Simulation summary

Compound, Functional, Result
Cd ZIF with Cl at position 2 and N at 4 and 5, PBE-D4, bulk modulus under hydrostatic strain 6.68 GPa; low-frequency dielectric constant 2.16; calculated density 1.02 g/cm³
InLa[Ir(CN)6]2 under +0.5% strain, PBE-D4, bulk modulus under hydrostatic strain 19.7 GPa; E_bind(H2O) 65.3 kJ mol⁻¹; calculated density 2.51 g/cm³
"magnesium zeolitic imidazolate framework with the CH3 group in the 2-position and fluorine in the 4,5-positions", PBE-D3, bulk modulus under hydrostatic strain 4.56 GPa; low-frequency dielectric constant 2.04; calculated density 0.973 g/cm³
Mg ZIF with Br at position 2 and N at 4 and 5, PBE-D3, bulk modulus under hydrostatic strain 8.19 GPa; low-frequency dielectric constant 2.30; largest included sphere diameter 10.7 Å
"Be-ZIF with H at the 2-, 4- and 5-positions of the linker", PBE-D4, bulk modulus under hydrostatic strain 11.8 GPa; largest included sphere diameter 11.1 Å
"Be-ZIF (2-F, 4-H, 5-H)", PBE-D4, bulk modulus under hydrostatic strain 8.36 GPa; low-frequency dielectric constant 2.06; calculated density 0.966 g/cm³
zeolitic SiGeO4 (IZA code LAU) with S at 1 bridging sites, the DFT code (rVV10), bulk modulus under hydrostatic strain 24.0 GPa; real part of the refractive index 1.519; low-frequency dielectric constant 4.20
"Mg-ZIF (2-Br, 4-Cl, 5-Cl)", PBE-D4, bulk modulus under hydrostatic strain 6.03 GPa; low-frequency dielectric constant 2.43; largest included sphere diameter 9.39 Å
"Zn-ZIF (2-Cl, 4-N, 5-N)", PBE-D3, bulk modulus under hydrostatic strain 10.2 GPa; low-frequency dielectric constant 2.07; calculated density 1.08 g/cm³